Computed values

Calculations on monoclinic ordered Hf$_{0.2}$Ti$_{0.8}$C (C2/m, No. 12) with GGA-PBEsol yield a mean density of states in a window of roughly ±0.4 eV centred on E$_{F}$ of 0.159 states/eV per atom. With r2SCAN+D3(BJ), we obtain for a neutral Sc vacancy (site 2 of 2) in Sc3In2GaN6 (P-3m1) (36-atom cell) (remark: doubtful: the moment doesn't fit the electron count, so bands are partly filled on this k-mesh) a total spin magnetic moment of the cell of 1.921 Bohr magnetons and a max. atomic spin moment m$_{s}$ of 0.197 Bohr magnetons. With GGA-PBEsol, we obtain for tetragonal Hg$_{3}$SeTe$_{2}$(100) (I$\bar{4}$m2, No. 119) (thickness t = 9.1 Å) a valence band maximum below the vacuum level of 4.97 eV. Calculations on monoclinic LaAg$_{4}$In$_{8}$ (C2/m, No. 12) with r²SCAN yield a mean density of states in a window of roughly ±0.4 eV centred on E$_{F}$ of 0.349 states/eV per atom, a shear modulus (VRH average) of 17.79 GPa, a Young's modulus (Voigt–Reuss–Hill average) of 48.85 GPa and a ν$_{VRH}$ of 0.373. Calculations on trigonal RaCd$_{2}$As$_{2}$(11$\bar{2}$0) (P$\bar{3}$m1, No. 164) (thickness t = 6.8 Å) with HSE06 yield a computed band gap E$_{g}$ of 0.74 eV. With LDA, we obtain for monoclinic AlICl$_{6}$ (P2$_{1}$, No. 4) a computed largest energy gap near the Fermi level of 2.139 eV and a computed electronic gap between occupied and empty levels of 2.139 eV. With LDA, we obtain for substitutional Mn on the As site (4-fold site) in orthorhombic Cd$_{2}$GeAs$_{4}$ (Pnma, No. 62) (1/16 substitution) (remark: doubtful: the moment doesn't fit the electron count, so bands are partly filled on this k-mesh) a computed electronic gap between occupied and empty levels of 0.000 eV. With BEEF-vdW, we obtain for Co3Al2B2 (Cmmm) (remark: doubtful: it includes the strain energy of another functional's geometry) an enthalpy of formation of -0.39 eV atom⁻¹. Calculations on monoclinic Tl$_{2}$ZrCl$_{4}$Br$_{2}$ (C2/m, No. 12) with HSE06 yield an electron band mass of 1.75 m_0. With HSE06, we obtain for Ge substituting for In (site 2 of 3) in Ag3CuIn4Te8 (P-4) (1 in 8) (remark: doubtful: it includes the strain energy of another functional's geometry) a substitution energy of 1.70 eV. With GGA-PBEsol, we obtain for orthorhombic ordered PdAu$_{6}$Al$_{0.5}$In$_{0.5}$ (Cmmm, No. 65) a mean separation ⟨d⟩ between aluminum and its 12 closest neighbors of 2.828 angstrom. With MACE-MPA-0 (machine-learned potential), we obtain for orthorhombic TiMn$_{2}$Ga$_{3}$ (Cmmm, No. 65) a compression modulus of 111 GPa.